Simulation summary

Task: estimate the LAK ΔSCF on r2SCAN geometries result for a Ga atom (with a share of the trapped electrons; neighbours O at 1.86, 1.87 and 1.89 Å; nearest metal Zn at 2.50 Å; 1.62 Å from the defect) at an O vacancy (charge 0; the missing O was bonded to 2 In, 1 Ga and 1 Zn; nearest metals Zn at 1.5 Å, Ga at 1.6 Å, In at 2.3 Å, In at 2.6 Å and Zn at 3.8 Å) in reduced-density amorphous InGaZnO4 (ρ = 5.53 g cm⁻³) (remark: not checked against measurements; a learned potential made the glass).
Answer: Ga 2p core-level shift (CLS) from the mean Ga binding energy in the pristine film -0.41 eV

Task: estimate the r2SCAN ΔSCF on r2SCAN+rVV10 geometries result for a Cl atom (in Cl3MoO; bonded to Mo) of reacted MoOCl4 (split into Cl3MoO (on O and Ru) and Cl (on Ru)) on O(2×2)/Ru(0001) surface with hcp-site O at 1/4 ML coverage (θ = 0.99 nm⁻²) (remark: not checked against measurements; other products may be lower).
Answer: Cl 2p3/2 XPS chemical shift referenced to Cl bonded to Mo in the free MoOCl4 molecule after addition of the adsorbate-free surface's work function -3.18 eV, Cl 2p3/2 CLS in the initial-state approximation, relative to Cl bonded to Mo in gas-phase MoOCl4, after addition of the adsorbate-free slab's work function -1.12 eV and final-state relaxation contribution to the Cl 2p3/2 chemical shift from chlorine bonded to molybdenum in the free MoOCl4 molecule, vacuum-referenced by adding the adsorbate-free surface's work function -2.06 eV

Task: estimate the G0W0@r2SCAN + r2SCAN relaxation energies result for substitutional hydrogen in Si (silicon) (remark: not converged with the cell's size; not checked against measurements).
Answer: transition level ε(+/0) measured from the VBM 0.42 eV and transition level ε(0/-) measured from the VBM 1.01 eV
Experimentally, Si (Fd-3m) has a defect level below the conduction band of 0.16 eV (for H, donor, DLTS) and a defect level below the conduction band of 0.6 eV (for H, acceptor (0/-), isolated atomic hydrogen).

Task: estimate the harmonic transition-state theory on rev-vdW-DF2 result for the conversion of adsorbed Al(C2H5)3 and adsorbed RhCl(CO)2 into adsorbed Al(C2H5)3Cl and adsorbed Rh(CO)2 on Al/Rh-terminated RhAl(110) (remark: this method missed its lab check on barriers; a lower path, on which other bonds change too, may exist).
Answer: log10(k_f/s⁻¹) at 200 °C, per site at unit coverages 9.0, log10(k_f/s⁻¹) at 300 °C, per site at unit coverages 9.7, log10(k_f/s⁻¹) at 400 °C, per site at unit coverages 10.2 and lg(k_rev/s⁻¹) at 300 °C, site-normalised, unit coverages 7.8